Calculated properties

Within r2SCAN+rVV10, Y$_2$PdGe [Fm$\bar{3}$m] is found to have a shear modulus of 30 GPa and a Young's modulus of 81 GPa.

Sr9Ca17CdO27 [R3m] was studied in DFT-r2SCAN, where its shear modulus equals 70 GPa and its Young's modulus equals 173 GPa.

Er$_4$BTe$_3$ [Cmmm] was studied in r2SCAN+rVV10, where its shear modulus equals 46 GPa and its Young's modulus equals 113 GPa.

Within DFT-r2SCAN, SbB$_3$O$_6$ [C2] is found to have a shear modulus of 40 GPa and a Young's modulus of 97 GPa.

Ce$_3$Pt$_3$Sb$_4$ [I$\bar{4}$3d] was studied in r2SCAN+rVV10, where its shear modulus equals 52 GPa and its Young's modulus equals 133 GPa.

Within r2SCAN+U, Fe4O5 [Cmcm] is found to have a shear modulus of 65 GPa and a Young's modulus of 176 GPa.

Nd$_2$NCl$_3$ [Pbcn] was studied in r2SCAN+rVV10, where its shear modulus equals 23 GPa and its Young's modulus equals 59 GPa.

samarium selenite (Sm$_2$(SeO$_3$)$_3$) [P$\bar{1}$] was studied in r2SCAN+D4, where its shear modulus equals 28 GPa and its Young's modulus equals 70 GPa.

Li$_2$ZnSiS$_4$ [Pmn2$_1$] was studied in DFT-r2SCAN, where its shear modulus equals 22 GPa and its Young's modulus equals 57 GPa.

Ba$_2$Ni$_5$Ge$_4$ [C2/m] was studied in DFT-r2SCAN, where its shear modulus equals 27 GPa and its Young's modulus equals 72 GPa.

Within DFT-r2SCAN, CaHf$_{15}$O$_{31}$ [P1] is found to have a shear modulus of 103 GPa and a Young's modulus of 266 GPa.

calcium pyrovanadate (Ca$_2$V$_2$O$_7$) [C2/m] was studied in r2SCAN+U, where its shear modulus equals 32 GPa and its Young's modulus equals 84 GPa.